Simulation summary

Formula	Symmetry	Functional	Result
LaBi₂O₄Se	P4/mmm, #123	r2SCAN	plasma frequency 2.02 eV; rms Fermi velocity 3.96 ×10⁵ m/s; resistivity times mean free path 52.8 ×10⁻¹⁶ Ω m²; lowest plasma frequency 0.85 eV; highest plasma frequency 2.41 eV; resistivity times mean free path along best axis 39.1 ×10⁻¹⁶ Ω m²
V₅MoFe₂ intermetallic	I4/mmm, #139	r2SCAN	computed band gap 0.0 eV
C₁₁H₅AuCl₂F₅N	P1̄, #2	HSE06	computed least direct gap 3.47 eV; computed band gap with spin-orbit coupling 3.47 eV; computed least direct gap with spin-orbit coupling 3.47 eV
potassium europium fluoride K₂EuF₆	Immm, #71	r2SCAN	nearest neighbours (Eu–F) 2.18 Å; nearest neighbours (K–F) 2.66 Å
rubidium manganese scandium selenide RbMnScSe₃	Cmcm, #63	r²SCAN+rVV10	distance to the next valence band of its spin 0.00 eV
La₂SbS₅	Pbam, #55	r2SCAN	energy of formation -1.7 eV per atom
V₂Rh₉Al intermetallic	P4/mmm, #123	r2SCAN	unscreened plasma energy of free electrons 4.83 eV; least unscreened plasma energy over polarisations 3.93 eV; lowest plasmon 22.29 eV; plasmonic quality −ε1/ε2 at 633 nm 0.28; sunlight absorbed by an opaque piece 28 %; daylight through a 10 nm film 7 %
barium silver germanide Ba₆Ag₃Ge₅	Cm, #8	r2SCAN	resistivity times mean free path along worst axis 135 ×10⁻¹⁶ Ω m²
Cu2HfIn	Fm-3m	r2SCAN	shear modulus 56.6 GPa; Young's modulus 149 GPa; Poisson ratio 0.32; density 10.9 g/cm³; hydrostatic bulk modulus 137 GPa; universal anisotropy index 1.1
BaMg₂NiGa intermetallic	P4/mmm, #123	r2SCAN	elastic constant (C11) 117 GPa; elastic constant (C12) 7.7 GPa; elastic constant (C13) 9.6 GPa; elastic constant (C33) 141 GPa; elastic constant (C44) 23.5 GPa; elastic constant (C66) 21.0 GPa
YPtAgAu intermetallic	F4̄3m, #216	r2SCAN	states at the Fermi level per eV per atom of its element (Y 4d) 0.49; states at the Fermi level per eV per atom of its element (Pt 5d) 0.20; states at the Fermi level per eV per atom of its element (Ag 4d) 0.028; states at the Fermi level per eV per atom of its element (Au 5d) 0.051
C₁₀H₄S₄	C222₁, #20	r²SCAN+rVV10	mean electron mass 8.10 electron masses
Cu₇Ag intermetallic	Cmmm, #65	r2SCAN	shear modulus 47.4 GPa; Young's modulus 129 GPa; Poisson ratio 0.36; density 9.41 g/cm³; hydrostatic bulk modulus 153 GPa; universal anisotropy index 2.1
magnesium palladium antimonide Mg₂Pd₅Sb	Pbam, #55	r2SCAN	permittivity at 633 nm (ε1) -7.6; permittivity at 633 nm (ε2) 20
MgAu₄Al₃ intermetallic	I4/mmm, #139	r2SCAN	reflectance (450 nm) 84 %; reflectance (550 nm) 81 %; reflectance (633 nm) 81 %; reflectance (650 nm) 81 %
BaAl(BO₃)F₂	P6̄2c, #190	r²SCAN shifted to the HSE06 gap	refractive index at long wavelengths 1.62; electronic permittivity 2.61; refractive index at 589 nm 1.63; birefringence at long wavelengths 0.031; birefringence at 589 nm 0.032; Abbe number 83